Simulation summary

Q: What does HSE06 hybrid DFT give for Mo7Ni3 (C2/m, #12) (with the lattice vectors of Fe7Ni3)?
A: The computed band-gap energy is 0.00 eV.